crystal & space group & system & theory & remark & E_f [eV/atom] \\
\hline
Ta3Hf2C5 & C2/m & - & SevenNet-0 (machine-learned potential) & - & -0.82 \\
TaWNb₂P₄ & Amm2 & - & GGA-PBEsol & - & -0.95 \\
ZrMnCu₂ & P4mm & - & DFT-LDA & doubtful: it includes the strain energy of another functional's geometry & 0.18 \\
Ag₆GaSb & Pmm2 & - & DFT-LDA & doubtful: it includes the strain energy of another functional's geometry & 0.01 \\
NaBiZr₂O₆ & R3 & - & r2SCAN+rVV10 & doubtful: it includes the strain energy of another functional's geometry & -2.92 \\
Na₂ZnS₂ & Ibam & - & PBEsol+D3(BJ) & doubtful: it includes the strain energy of another functional's geometry & -1.07 \\
Ga₃AlP₃As & Amm2 & - & GGA-PBEsol & doubtful: it includes the strain energy of another functional's geometry & -0.40 \\
CsRbO & F-43m & - & GGA-PBE & - & -0.88 \\
In₂TeP & Imma & - & MACE-MPA-0 (machine-learned potential) & - & -0.08 \\
NbSeS & - & sheet & MACE-MPA-0 (machine-learned potential) & - & -0.96 \\
ordered Ge₀.₈₇₅Sn₀.₁₂₅ & P3m1 & - & PET-OMat-S (machine-learned potential) & - & 0.03 \\
Au₂In₆Sn & P-3m1 & ordered P3m1 structure with 33% unlike-atom pairs & PET-MAD-S 1.6 (machine-learned potential) & - & -0.17 \\